First-principles data

Compound, Symmetry, System, Functional, Remark, Result
Heusler HfPd2Sn, Fm-3m, -, DFT (PBEsol), without LO-TO splitting, ω_max(Γ) 147 cm^-1
Cd4SnSiO8, F-43m, -, rMS-RPBEl, -, CBM effective mass 0.19 m0
SrAgZnAl2, Imm2, -, BLYP, -, electronic density of states near the Fermi level (within about 0.2 eV) 0.508 states/eV per atom
HfTiWN3, I4mm, -, MACE-MPA-0 (machine-learned potential), -, formation energy from the elements -1.2 eV atom⁻¹
AgNi2Sn, P4/mmm, -, DFT (PBEsol), -, formation energy from the elements 0.0 eV atom⁻¹
MgAl2GeO6, R3, -, SevenNet-l3i5 (machine-learned potential), -, B0 196 GPa
β-TaNO, P21/c, biaxially strained by +1% in the (001) plane, DFT (PBEsol), -, static relative permittivity 27
Hf2N2S, Immm, -, WC, -, formation energy from the elements -2.0 eV atom⁻¹
ScBr2I, C2/m, -, rVV10, doubtful: it relaxed to a cell whose proportions differ from the given one's by over 8%, lowest zone-center optical phonon frequency (negative if imaginary) -180.3 cm^-1
KAlS2, C2, -, r2SCAN meta-GGA, -, average ε∞ 2.937; static refractive index n(0) averaged over directions 1.714
HfTa3C4, Cmmm, -, DFT (PBEsol), -, cell volume per atom 11 A^3/atom
CaZrPd2, P4/mmm, -, PBEsol+DMFT, -, largest lasting magnetic moment of any d shell in the paramagnetic regime 0.017 Bohr magnetons; largest instantaneous d-electron local moment 0.696 Bohr magnetons; quasiparticle mass renormalization 1.005
ordered Hf0.75Ti0.25C, Pmmm, -, r2SCAN meta-GGA, -, formation energy from the elements -1.1 eV atom⁻¹
BiSbIn2O6, Pmn21, "+2% [001] uniaxial strain, lateral dimensions fixed", DFT (PBEsol), -, energy relative to the unstrained structure 3.207 meV/atom; applied uniaxial stress (σ > 0 for tension) 3.742 GPa
Na2BeS2, Ibam, -, DFT (PBEsol), -, average ε∞ 4.073; static refractive index n(0) averaged over directions 2.018
Y4Sn2N, I4/mmm, -, DFT (PBEsol), -, formation energy from the elements -1.1 eV atom⁻¹
Sr2Ca2SbBiO, I4mm, +2% uniaxial strain along [001], r2SCAN meta-GGA, -, energy relative to the unstrained structure 2.404 meV/atom; applied uniaxial stress (σ > 0 for tension) 1.312 GPa
Al6PAs5, C222, biaxially strained by +1.5% in the (001) plane, OFR2, -, energy relative to the unstrained structure 3.387 meV/atom; average of the two in-plane principal stresses (tension taken as positive) 1.668 GPa
NbRu2Al, Fm-3m, -, DFT (PBEsol), -, formation energy from the elements -0.6 eV atom⁻¹
Ba3CoN2O, P4/mmm, -, DFT (PBEsol), -, net magnetization 0.1 μ_B/atom
Fr2MoOBr5, I4mm, at the lattice parameters of Fr2MoOCl5, r2SCAN meta-GGA, -, lowest zone-center optical phonon frequency (negative if imaginary) 18.34 cm^-1
ordered K0.5Rb0.5ClF, Cmcm, -, DFT-LDA, doubtful: it includes the strain energy of another functional's geometry, mixing energy relative to RbClF and KClF in the I4/mmm structure 6.244 meV/atom
TaRuNiAl, F-43m, -, r2SCAN meta-GGA, without LO-TO splitting, ω_max(Γ) 299 cm^-1
Sc3Ru2Ir, P4/mmm, -, r2SCAN meta-GGA, -, electrical resistivity at 300 K 5 uOhm cm